DFT results

We ran transition-state theory on CCSD(T)//PBE0-D3(BJ) on the gas-phase reaction NiCp2 + HF → NiCpF + CpH (remark: not checked against measurements; the program warned about an electronic state; the barrier from the reactants' complex may be much higher) and found that its log10 of the pseudo-first-order rate constant in s⁻¹ at 100 Pa of co-reactant and 200 °C is -7.1, its log10 of the pseudo-first-order rate constant in s⁻¹ at 100 Pa of co-reactant and 300 °C is -5.2 and its log10 of the pseudo-first-order rate constant in s⁻¹ at 100 Pa of co-reactant and 400 °C is -3.9.
We ran r2SCAN-D4/SMD//B3LYP-D4 on the aqueous cleavage of the Si-C bond of Si(OH)3-CH2SiH3 (a cluster model of SiC or SiCO) by F⁻ with NH4⁺ (3 further explicit waters, etchant at 1 mol/L, its parts already together, associative path) (remark: this method missed its lab check) and found that its Gibbs free energy of the reactant complex relative to the separated reactants at 25 °C is 6.8 kJ mol⁻¹, its Gibbs energy of activation Δ‡G for TS1 measured from the isolated reactants (formation of the Si-F bond, 25 °C) is 49.9 kJ mol⁻¹, its relative Gibbs energy of the intermediate adduct (25 °C, separated reactants taken as zero) is 34.6 kJ mol⁻¹, its Gibbs free energy of TS2 (Si–C bond cleavage with H transfer) relative to the separated reactants at 25 °C is 127.8 kJ mol⁻¹ and its relative Gibbs energy of the post-reaction complex (25 °C, separated reactants as zero) is -68.2 kJ mol⁻¹.